Computed values

crystal & symmetry & case & functional & remark & substitution energy E$_{sub}$ [eV] \\
\hline
Cd3Hg3S2Te4 & Pm & Sb substituting for Te (site 3 of 4), 1 in 8 & DFT (LDA) & doubtful: it includes the strain energy of another functional's geometry & 1.11 \\
InVSe$_{2}$ & P$\bar{6}$m2, #187 & Zn$_{\mathrm{In}}$ center, 1 in 9 & MACE-MPA-0 (machine-learned potential) & - & 0.49 \\
Ba$_{4}$Ta$_{2}$O$_{9}$ & P6$_{3}$/m, #176 & S$_{\mathrm{O}}$ center (5-fold site), 1 in 18 & MACE-MPA-0 (machine-learned potential) & - & 3.25 \\
AuSbTe$_{2}$ & Cmmm, #65 & Bi$_{\mathrm{Te}}$ center, 1 in 16 & optB88-vdW & doubtful: it includes the strain energy of another functional's geometry & -0.04 \\
Li$_{2}$MnBr$_{4}$ & Cmmm, #65 & Zn$_{\mathrm{Li}}$ center, 1 in 8 & DFT (LDA) & doubtful: it includes the strain energy of another functional's geometry & 3.74 \\
dizirconium silicide & I4/mcm, #140 & Mg$_{\mathrm{Zr}}$ center, 1 in 16 & vdW-DF3-opt2 & doubtful: it includes the strain energy of another functional's geometry & 1.71 \\
A15 Nb3Ge & Pm-3n & Sn substituting for Nb, 1 in 24 & SCAN+rVV10 & doubtful: it includes the strain energy of another functional's geometry & 0.32 \\
strontium tetraborate & Pmn2$_{1}$, #31 & H$_{\mathrm{O}}$ center (site 3 of 4), 1 in 28 & DFT-r2SCAN & doubtful: the cell isn't fully relaxed & 7.28 \\
MnCo2Sn & Fm-3m & Zn substituting for Mn, 1 in 8 & DFT-r2SCAN & - & 1.13 \\
Ag6SnSb & P4/mmm & Ga substituting for Sn, 1 in 4 & DFT (LDA) & doubtful: it includes the strain energy of another functional's geometry & -0.03 \\
Sc$_{4}$IrPt$_{2}$Zn & R$\bar{3}$m, #166 & La$_{\mathrm{Sc}}$ center (8-fold site), 1 in 16 & vdW-DF-C09 & doubtful: it includes the strain energy of another functional's geometry & 1.44 \\
ε-FeSi & P213 & In substituting for Si, 1 in 16 & DFT-PBEsol & - & 3.41 \\
HgZnSe2 & P3m1 & Ga substituting for Zn (site 4 of 4), 1 in 12 & DFT-HSE06 & doubtful: it includes the strain energy of another functional's geometry & 1.31 \\
ZrTi$_{2}$Mo & P4/mmm, #123 & vanadium at the titanium position, 1 in 16 & DFT-PBEsol & - & 0.15 \\
Ag2GeS3 & Cm & Cd substituting for Ag, 1 in 12 & PBEsol+D3(BJ) & doubtful: it includes the strain energy of another functional's geometry & -0.46 \\
K$_{2}$InBiCl$_{6}$ & R3, #146 & Ba$_{\mathrm{K}}$ center (site 2 of 2), 1 in 8 & r2SCAN+D3(BJ) & - & -0.50 \\
In$_{7}$NP$_{6}$ & Cm, #8 & Sn$_{\mathrm{P}}$ center (site 3 of 3), 1 in 12 & DFT-r2SCAN & - & 1.87 \\
Sb$_{3}$Se$_{4}$ & R$\bar{3}$m, #166 & Br$_{\mathrm{Se}}$ center (3-fold site), 1 in 16 & BEEF-vdW & - & -0.04 \\
Zr$_{2}$Sn & P6$_{3}$/mmc, #194 & Mo$_{\mathrm{Zr}}$ center (11-fold site), 1 in 24 & DFT-PBEsol & - & 1.74 \\
Ag$_{4}$Hg$_{3}$Sn$_{2}$Se$_{9}$ & P1, #1 & Au$_{\mathrm{Hg}}$ center (site 1 of 3), 1 in 6 & DFT-HSE06 & doubtful: it includes the strain energy of another functional's geometry & 1.27 \\
Sr$_{2}$PtNiO$_{6}$ & R$\bar{3}$, #148 & Na$_{\mathrm{Sr}}$ center, 1 in 6 & DFT-r2SCAN & - & 4.49 \\
MgInAlSe$_{4}$ & I$\bar{4}$, #82 & Ge$_{\mathrm{Al}}$ center, 1 in 8 & DFT-r2SCAN & - & 2.86 \\
TiMo6Al & Pm-3 & Ge substituting for Al, 1 in 4 & DFT-PBEsol & - & 0.17 \\
FeAl$_{3}$Si$_{2}$ & I4cm, #108 & Co$_{\mathrm{Fe}}$ center, 1 in 4 & DFT-PBEsol & doubtful & 0.07 \\